Simulation summary

| Formula | Symmetry | System | Functional | Result | measured |
|---|---|---|---|---|---|
| HfGe | Pnma | - | r2SCAN meta-GGA | mass density 11.51 g/cc; ΔE vs. competing phases 2 meV per atom; energy of cohesion 5.85 eV atom⁻¹; N(EF) 0.17 per eV per atom | - |
| ScAsS | P3m1 | - | r2SCAN meta-GGA | mass density 3.76 g/cc; energy of cohesion 4.78 eV atom⁻¹; N(EF) 0.222 per eV per atom | - |
| Cs2Cr3Te4 | C2/c | - | r2SCAN meta-GGA | mass density 4.69 g/cc; ΔE vs. competing phases 12 meV per atom; energy of cohesion 3.03 eV atom⁻¹ | - |
| Cs2HgPdF6 | Fm-3m | - | r2SCAN meta-GGA | mass density 6.34 g/cc; ΔE vs. competing phases 10 meV per atom; energy of cohesion 3.28 eV atom⁻¹ | - |
| NaDyS2 | R-3m | - | r2SCAN+rVV10 | mass density 4.67 g/cc; ΔE vs. competing phases -142 meV per atom | - |
| MgSb3 | Im-3m | - | r2SCAN+rVV10 | mass density 5.86 g/cc; ΔE vs. competing phases 136 meV per atom; energy of cohesion 2.62 eV atom⁻¹; N(EF) 0.58 per eV per atom | - |
| ScGaS3 | P61 | - | r2SCAN meta-GGA | mass density 2.94 g/cc; ΔE vs. competing phases 73 meV per atom; energy of cohesion 4.58 eV atom⁻¹ | - |
| BaPr5P4 | P-3m1 | spin-restricted | r2SCAN+rVV10 | mass density 5.07 g/cc; N(EF) 0.351 per eV per atom | - |
| inverse Heusler Fe2CoSi | - | - | r2SCAN meta-GGA | mass density 7.65 g/cc; ΔE vs. competing phases 13 meV per atom; energy of cohesion 5.00 eV atom⁻¹; N(EF) 0.56 per eV per atom | - |
| ordered GaTe0.5Se0.5 | P63mc | - | r2SCAN+rVV10 | mass density 5.23 g/cc; ΔE vs. competing phases 32 meV per atom; energy of cohesion 3.33 eV atom⁻¹ | - |
| Mo2O5 (molybdenum pentoxide) | Cmm2 | - | r2SCAN+U | mass density 4.70 g/cc; ΔE vs. competing phases 71 meV per atom | - |
| NiO2 (nickel dioxide) | Pnnm | - | r2SCAN meta-GGA | mass density 5.89 g/cc; energy of cohesion 4.23 eV atom⁻¹ | - |
| BaSnAs2 | I-42d | - | r2SCAN+rVV10 | mass density 5.41 g/cc; energy of cohesion 3.68 eV atom⁻¹ | - |
| CdV2O6 (cadmium metavanadate) | C2/m | - | r2SCAN+U | mass density 4.20 g/cc; ΔE vs. competing phases -12 meV per atom | density 4280 kg/m³ |
| MgAl2SnP4 | I-4 | - | r2SCAN meta-GGA | mass density 2.95 g/cc; ΔE vs. competing phases 13 meV per atom; energy of cohesion 3.78 eV atom⁻¹ | - |
| FeCoB2 | I-4m2 | - | r2SCAN meta-GGA | mass density 7.22 g/cc; ΔE vs. competing phases 7 meV per atom; energy of cohesion 5.71 eV atom⁻¹; N(EF) 0.26 per eV per atom | - |